{"formula": "O5 Ra3 Si1", "sg": "I4/mcm, tetragonal", "xc": "HSE", "calculated band-gap energy [eV]": 4.59}
{"formula": "Ag8 Ca3", "sg": "C2/m, monoclinic", "xc": "r²SCAN", "calculated band-gap energy [eV]": 0.00}
{"formula": "CoNi2RhIr", "sg": "P21/m", "xc": "r²SCAN", "calculated band-gap energy [eV]": 0.00}
{"formula": "Hf2 Zr13", "sg": "P-1, triclinic", "xc": "r²SCAN", "calculated band-gap energy [eV]": 0.00}
{"formula": "Ba2MgTeO6", "sg": "Fm-3m", "xc": "GW (G0W0@r²SCAN)", "calculated band-gap energy [eV]": 4.74}
{"formula": "Ag1 F6 Ru1", "sg": "P-31c, trigonal", "xc": "r²SCAN", "calculated band-gap energy [eV]": 1.08}
{"formula": "NiTeO4", "sg": "Imma", "xc": "HSE", "calculated band-gap energy [eV]": 2.82}
{"formula": "Bi2 Sr1 Te4", "sg": "R-3m, rhombohedral", "xc": "HSE", "calculated band-gap energy [eV]": 1.12}
{"formula": "Ba1 H2 Se1 Sr1", "sg": "Cmcm, orthorhombic", "xc": "HSE", "calculated band-gap energy [eV]": 3.44}
{"formula": "Au3 Hf3 Ni2", "sg": "P-62m, hexagonal", "xc": "r²SCAN", "calculated band-gap energy [eV]": 0.00}
{"formula": "Cl1 Eu1 O2 Sb1", "sg": "Cmcm, orthorhombic", "xc": "HSE", "calculated band-gap energy [eV]": 2.38}
{"formula": "Br4 Fr8 I3", "sg": "C2/m, monoclinic", "xc": "r²SCAN+rVV10", "calculated band-gap energy [eV]": 0.00}
{"formula": "Li2 Mg2 O12 S3", "sg": "Pbcn, orthorhombic", "xc": "HSE", "calculated band-gap energy [eV]": 7.77}
{"formula": "Co1 Pd1 Rh1", "sg": "I4mm, tetragonal", "xc": "HSE", "calculated band-gap energy [eV]": 0.00}
{"formula": "Ba1 P10 Si7", "sg": "P1, triclinic", "xc": "HSE", "calculated band-gap energy [eV]": 1.38}
{"formula": "Li6Hf2ZrN6", "sg": "P-31m", "xc": "HSE", "calculated band-gap energy [eV]": 2.86}
{"formula": "Ac1 As1 Cu1 H1", "sg": "P3m1, trigonal", "xc": "HSE", "calculated band-gap energy [eV]": 0.82}
{"formula": "Ir2 Pt1", "sg": "I4/mmm, tetragonal", "xc": "HSE", "calculated band-gap energy [eV]": 0.00}
{"formula": "Co3 Mo2 Rh3", "sg": "P-6m2, hexagonal", "xc": "r²SCAN", "calculated band-gap energy [eV]": 0.00}
{"formula": "C16H10Se4", "sg": "P2_1/c, monoclinic", "xc": "HSE", "calculated band-gap energy [eV]": 1.75}
{"formula": "Ag2 Ra1 S4 Si1", "sg": "I222, orthorhombic", "xc": "HSE", "calculated band-gap energy [eV]": 2.03}
{"formula": "Au1 Rb1 S1", "sg": "Cmcm, orthorhombic", "xc": "HSE", "calculated band-gap energy [eV]": 2.88}
{"formula": "Ba1 Nb1 Np1 O6", "sg": "P-31c, trigonal", "xc": "HSE", "calculated band-gap energy [eV]": 2.93}
{"formula": "FrCo3O6", "sg": "C2/m", "xc": "r²SCAN+U", "calculated band-gap energy [eV]": 1.69}